Simulation summary

Meep, on r²SCAN+rVV10 gives tetragonal AlSb₂Ta₅ in I4/mcm a contrast of the mask's dense lines of 97.1 % and a mask's difference in best focus between two pitches of 5.7 nm.
r²SCAN+rVV10 gives tetragonal BiNa₅Sn₂ in P4/mmm a density of 4.43 g/cm³, an energy above competing phases of 102 meV/atom, a cohesive energy of 2.18 eV/atom and a states at Fermi level of 0.32 per eV per atom.
r2SCAN predicts that a tetragonal GeIr₃(001) slab in I4/mcm has a surface energy of 2.39 J/m².
r²SCAN+U predicts that triclinic Mo₃O₆W in P1 has a density of 7.83 g/cm³ and an energy above competing phases of 115 meV/atom.